| Formula | Symmetry | System | Method | Remark | Result |
|---|---|---|---|---|---|
| bare Ru(0001) surface | - | ordered monolayer of the alcohol C18H38O (R-OH → RO* + ½ H2, R = octadecyl), packing density 5.29 molecules/nm², 1 per supercell | rev-vdW-DF2 | - | number of tail bonds in the gauche conformation 0 per cell; average number of molecule–surface bonds 3 per molecule; mean bond length between adsorbate O and surface Ru 2.19 angstrom |
| amorphous HfO2 with 6.7 OH/nm² | - | reaction [C5H13O2Si]* + Ru(tmm)(CO)3 → [C5H13O2Si]Ru(tmm)(CO)2* + CO (Ru(tmm)(CO)3 = tricarbonyl(trimethylenemethane)ruthenium) at a full inhibitor layer of trimethoxy(propyl)silane (bound by Si(nPr)(OMe)3 + H* → SiC5H13O2* + CH4O; 2.5 per nm²), less one molecule per cell,, 1.19 nm² slab cell, gas phase at 10 Pa | transition-state theory on optB88-vdW//r2SCAN+rVV10 | not checked against measurements; an unconfirmed saddle; one patch of a glass that a learned potential made; with estimated vibrations | lg(r_net / s⁻¹) per site, competing pathways excluded, T = 150 °C -12.8; lg(r_net / s⁻¹) per site, competing pathways excluded, T = 250 °C -10.7; lg(r_net / s⁻¹) per site, competing pathways excluded, T = 350 °C -9.2 |
| alpha-quartz SiO2 | P3221 | C on Si's site next to interstitial Cu, charge 0, spin 1/2, about C2 symmetry, nucleus: Si with 4 O at 1.58 to 1.63 Å, 3.09 Å from the atom with the most spin, mean of 2 alike | HSE06 | the isotropic part lacks core polarization | ²⁹Si A-tensor principal component of least magnitude 0.90 MHz; intermediate-magnitude principal value of the ²⁹Si hyperfine tensor -1.29 MHz; largest-magnitude principal value of the ²⁹Si hyperfine tensor 1.62 MHz |
| polar orthorhombic (Pca21) Hf0.5Zr0.5O2 with Al on 6.25% of the cation sites and W on 3.12% of the cation sites | - | stress-free, Zr15Hf14Al2WO64 SQS supercell, one configuration | LDA | not checked against measurements | average high-frequency dielectric constant ε∞ 5.34 |
| molybdenum | No. 229 | atomic H_ads on the (110) face, H bound to 3 terrace Mo midway between steps, H–H spacing 8.1 Å parallel to the steps, which run along [1-11] between 11.5 Å terraces on non-reconstructed vicinal (5 4 -1) | PBEsol | converged only to about 0.04 eV | work function change relative to the clean surface 0.00 eV |
| decomposition of surface-bound H2O to surface-bound OH and H on Rh(111) with 11.9 coadsorbed O atoms per nm² | - | A = 1.01 nm² | harmonic transition-state theory on RPBE//rev-vdW-DF2 | - | 200 °C forward rate constant, log10(k/s⁻¹) -2.9; 300 °C forward rate constant, log10(k/s⁻¹) -0.2; 400 °C forward rate constant, log10(k/s⁻¹) 1.7; log10 kb (s⁻¹ per site, unit coverages) at 300 °C 12.2; common logarithm of the reaction probability per surface collision from the gas phase at 300 °C, layer blocking not included -14.7 |
| gas-phase dissociative electron attachment e⁻ + AcOtBu → OtBu + CH3CO⁻ | - | parent molecule: tert-butyl acetate | r2SCAN-D4//ωB97X-D3(BJ) | not checked against measurements | thermochemical threshold at 0 K 3.72 eV |
| amorphous Si3N4 with 4.3 NH2 and 4.3 NH per nm² | - | tetrakis(tert-butoxo)hafnium adsorbed on a full inhibitor layer of acetylacetone (enol) (bound by Hacac + NH2* → C5H7O2* + NH3; 3.4 per nm²), less one molecule per cell,, 1.16 nm² cell | r2SCAN+rVV10 | crowded by its periodic images; one patch of a glass that a learned potential made; the slab has a lower form | minimum Hf(molecule)–O(inhibitor) distance 2.28 angstrom; height of the precursor's Hf relative to the undisturbed layer's topmost non-H atom 2.4 angstrom; net QTAIM (Bader) charge of the adsorbed species -0.02 e |
| elementary step cyclo[CH(SiI2)CHCHCHCH]_ads → Cp_ads + SiI2_ads at the silicon-terminated NbSi2(10-12) surface | - | - | rev-vdW-DF2 | not checked against measurements; a bond is so stretched that an adsorbate may be little more than its pieces; the surface itself rearranges | ΔEr (each adsorbed species calculated separately) 0.43 eV |
| reaction Co(CH2CHCH2)* → Co* + CH2CHCH2* on Co/Si-terminated CoSi(100) precovered with 15.4 Si per nm² | - | A = 1.17 nm² | rev-vdW-DF2 | the surface itself rearranges; the layer rearranges into a higher form than its reference, and a lower one may exist | breaking Co-C bond distance at the TS 2.75 angstrom; modulus of the imaginary harmonic frequency of the transition structure on a rigid slab 128 cm-1; transition-state net Bader charge of the adsorbate -0.96 e; zero-point energy contribution to the forward activation barrier -0.02 eV |
| a-In–Ga–Zn–O with cation ratio In:Ga:Zn = 2:3:1 | - | O atom (bonded to 1 In and 2 Ga; 2.82 Å from the defect) at an O vacancy holding one H (charge -1; as H on metal; the missing O was bonded to 2 In, 1 Ga and 1 Zn; nearest metals In at 1.5 Å, In at 1.8 Å, In at 2.6 Å, In at 2.8 Å and Ga at 3.4 Å) | LAK on r2SCAN geometries | such values missed their lab check; a learned potential made the glass; metals trap two of the electrons, and in HSE06 such forms are almost never as stable as charge +1 | ¹⁷O NMR quadrupolar coupling parameter C_Q 4.45 MHz |
| AlN(10-10) with one NH2 on each surface Al atom and one H on each surface N atom | - | Al atom (in CH3AlCl; bonded to C and Cl, and to 2 N of the surface) of the adsorbed product of the step N-H* + AlMe2Cl → N-AlMeCl* + CH4, adsorbed at a surface density of 1.08 × 10¹⁴ per cm² | PBEsol ΔSCF on r2SCAN+rVV10 geometries | not checked against measurements; the product may have lower forms | Al 2p3/2 binding energy shift relative to Al bonded to 2 C and Cl in gas-phase AlMe2Cl -2.55 eV |
| reaction [Si(C2O4)(OH)3]⁻ + H2O ⇌ [Si(C2O4)(OH)4]²⁻ + H⁺ in aqueous solution | - | ligand, in any protonation state: oxalate | ωB97M-V/SMD//B3LYP-D4 with 12 explicit outer waters plus a DLPNO-CCSD(T) correction found without them | the same calculation in ωB97M-V/SMD missed its lab check; the method's mean absolute error on like measurements is 1.9 log units | acid dissociation constant (pKa) at 25 °C 10.1 |
| wurtzite gallium(III) nitride | No. 186 | ruthenium dopant on a gallium site (RuGa), in the q = +1 charge state | PBEsol | from a small supercell, whose images affect the defect strongly | Ru-N bond length (3 nearest N atoms) 1.94 angstrom; Ru–N stretching force constant for the 3 nearest N neighbors 11.1 eV/Å²; separation between ruthenium and its 4th closest neighboring nitrogen atom 1.99 angstrom; k_stretch(Ru–N) for the 4th nearest N 9.8 eV/Å² |
| tantalum metal | No. 229 | under (123)[11-1] shear, all other stress components relaxed | PBEsol | not checked against measurements; the functionals may not fail in the same way | shear strain (engineering) at peak stress 23.6 % |
| H-terminated Si0.5Ge0.5(100)-(2×1) (one H per dimer atom) | - | C atom (in C4H9O; bonded to 2 H, O and C) of reacted butanal (turned into C4H9O (with H from the slab, on Si)), adsorbed at a surface density of 0.82 × 10¹⁴ per cm² | r2SCAN ΔSCF on r2SCAN+rVV10 geometries | not checked against measurements; one random arrangement of the alloy; other products may be lower | core-level C 1s binding-energy shift (relative to C bonded to H, O and C in gaseous butanal) -2.92 eV; initial-state part of the C 1s shift (relative to C bonded to H, O and C in gaseous butanal) -0.74 eV; final-state (screening) part of the C 1s shift (relative to C bonded to H, O and C in gaseous butanal) -2.18 eV |
| Cl-doped amorphous In-Zn-O (one Cl_O, In:Zn = 1:3) | - | O site with initial bond lengths O–Zn 1.98, 2.03, 2.04 Å and O–In 2.06 Å, Fermi level at the CBM, chemical potentials from ½Cl2 and ½O2 | HSE06 | a learned potential made the glass; not checked against measurements; one site in one model; the ion has left its site, so it's more like an interstitial near a neutral vacancy | E_f (q = -1) 3.05 eV |
| arsenic-doped 2H-WSe2 (P63/mmc) at a doping concentration of 2.0×10²¹ cm⁻³ (6.25% of Se sites) | - | bulk layered host at its undoped r2SCAN+rVV10 lattice constants, regularly spaced neutral dopants, without spin-orbit effects | TASK on r2SCAN+rVV10 geometries | the same calculation in HSE06 missed its lab check | calculated doped-minus-undoped band gap difference using the host-like band edges -0.178 eV |
| amorphous GaZnO_x (Ga/Zn = 2/1) | - | Zn atom (bonded to 5 O; 2.98 Å from the defect) at an O vacancy holding one H (charge +1; as H on metal; the missing O was bonded to 3 Ga; nearest metals Ga at 1.8 Å, Ga at 2.0 Å, Ga at 2.3 Å, Zn at 3.2 Å and Ga at 3.3 Å) | r2SCAN | such values missed their lab check; a learned potential made the glass | ⁶⁷Zn quadrupole coupling C_Q (eQV_zz/h) -17.5 MHz; quadrupolar asymmetry 0.78 |
| CH3CHCH(a) → CH3CHC(a) + H(a) on CoAl(110)-Al/Co | - | - | r2SCAN+rVV10//rev-vdW-DF2 | not checked against measurements; the slab's lower magnetic state isn't used | ΔEr (each adsorbed species calculated separately) -0.59 eV |
| a regular Hf-O bond near the interface of amorphous HfO2 on amorphous In2O3 | - | 2.0 Å into the amorphous HfO2 from interface 1, total charge 0, reaction: Hf-O + H2O → Hf-OH + H-O | RPBE | one path at one site in one model; the bonds that change differ from those named; may include a change elsewhere in the stack; not checked against measurements | forward activation energy 1.08 eV; ETS − EFS 1.33 eV; energy difference between final and initial states, E_f − Ei -0.25 eV |
| uncovered TiN(100) surface | - | reaction RuCp2 → Ru(C5H5)* + C5H5* (dissociative adsorption), surface supercell of 1.16 nm² | rev-vdW-DF2//r2SCAN+rVV10 | not checked against measurements; its electronic state is in doubt | adsorption energy before reaction (negative if bound) -0.61 eV |
| amorphous HfF4 model | - | reaction Hf(acac)3* + F* → Hf vacancy + HfF(acac)3(g) at a top Hf atom (originally bonded to 6 F), cell area 1.39 nm² | rev-vdW-DF2//r2SCAN+rVV10 | not checked against measurements; a state may be metastable; crowded by its periodic images; includes a rearrangement of the surface; one site of one small amorphous model | etch product desorption energy 2.57 eV |
| IGZO | No. 10 | gallium-vacancy pair (GaZn–VIn), Ga and Zn ordered in rows, charge -2, on the In site with 6 O at 2.15 to 2.21 Å, atom: Ga with 5 O at 1.82 to 2.35 Å, part of the defect | r2SCAN | - | net Bader charge on Ga in the ground state 1.91 e; Δq_Bader(Ga) relative to the pristine bulk -0.02 e |
| aqueous conversion of [Cd(NH2OH)(H2O)5]²⁺ (octahedral, singlet, ligand bound by 1 amine N, protonated at O on N) to [Cd(NH2OH)(H2O)6]²⁺ (pentagonal bipyramidal, singlet, ligand bound by 1 amine N, protonated at O on N) | - | balanced by liquid water; ligand, in any protonation state: hydroxylamine | LC-ωPBE-D3(BJ)/SMD//B3LYP-D4 with no outer waters | not checked against measurements | standard Gibbs free energy change at 25 °C 17.7 kJ/mol |
| cubic scandia | - | hydrogen-hydrogen pair (H_i–H_i), energetically preferred configuration in each charge state | HSE06 | not checked against measurements | V_rel (q = 0) 4.2 Å^3; minimum dE_f/dε over defect orientations for biaxial tensile strain in the (001) plane, charge state 0 -63 meV/%; largest (most positive or least negative) strain derivative of the formation energy among defect orientations, (001) biaxial tension, q = 0 -40 meV/%; minimum ∂E_form/∂ε over orientations, uniaxial tension along [110] with lateral relaxation, charge state 0 -33 meV/%; strain derivative of the defect formation energy for uniaxial stress along [110] (tensile strain positive), charge state 0, maximum over defect orientations 2 meV/% |
| wurtzite AlN in which Zn replaces 8.33% of the cations and O replaces 8.33% of the anions | - | stress-free, Al44Zn4N44O4 SQS supercell, one configuration | LDA | the same calculation in r2SCAN+rVV10 missed its lab check | electromechanical coupling coefficient k_t² 7.5 % |
| amorphous Al2O3 with 7.2 OH/nm² | - | reaction O-H* + MoO2Cl2 → O-MoO2Cl* + HCl at a full inhibitor layer of CF3C2H4SH (bound by CF3C2H4SH + OH* → C3H4SF3* + H2O; 2.7 per nm²), 1.11 nm² slab cell, gas phase at 10 Pa | transition-state theory on HSE06-D3(BJ)//r2SCAN+rVV10 | not checked against measurements; an unconfirmed saddle; one patch of a glass that a learned potential made; the slab has a lower form; with estimated vibrations | lg(k/s⁻¹) for the reaction starting from the adsorbed state, 400 °C 2.2 |
| gas-phase dissociation MoO2Cl2(OMe2) → MoO2Cl(OMe2) + Cl | - | - | B2GP-PLYP-D3(BJ)//ωB97X-D3(BJ) | not checked against measurements | bond cleavage energy at 0 K 3.73 eV |
| gaseous W(CO)3(N2) | - | name: tricarbonyl(dinitrogen)tungsten | binary-encounter-Bethe (BEB) theory on Hartree-Fock orbitals with an ωB97M-V threshold | not checked against measurements; its ionization threshold is unsure; Hartree-Fock's electronic state may differ from DFT's | kiz (Maxwellian, Te = 2 eV) 1.1e-15 m³/s; kiz (Maxwellian, Te = 3 eV) 5.7e-15 m³/s; kiz (Maxwellian, Te = 5 eV) 2.7e-14 m³/s; kiz (Maxwellian, Te = 10 eV) 1.2e-13 m³/s |
| amorphous HfSiO4 | - | one Ne atom | transition-state theory on rev-vdW-DF2 on r2SCAN+rVV10 geometries | not checked against measurements; a learned potential made the glass; uncertain by an order of magnitude or more; a real film may be far more permeable; in some cells the top is approximate, as no saddle converged | 5-cell median of log₁₀ permeability at 25 °C in the dilute limit, with permeability in mol·m/(m²·s·Pa) -30.3; 5-cell median of log₁₀ permeability at 200 °C in the dilute limit, with permeability in mol·m/(m²·s·Pa) -24.2; 5-cell median of log₁₀ permeability at 400 °C in the dilute limit, with permeability in mol·m/(m²·s·Pa) -21.2; 5-cell median of log₁₀ permeability at 900 °C in the dilute limit, with permeability in mol·m/(m²·s·Pa) -18.0 |
| outward diffusion of H at the Si-terminated Mo3Si(110) surface | - | 1.5 H atoms/nm², from its most stable site up to 2.15 Å deep to that on the surface, no tunneling | RPBE + harmonic transition-state theory on rescaled rev-vdW-DF2 geometries and vibrations | not checked against measurements | log₁₀ k (T = 200 °C, k in s⁻¹) 12.1; log₁₀ k (T = 300 °C, k in s⁻¹) 12.3; log₁₀ k (T = 400 °C, k in s⁻¹) 12.5 |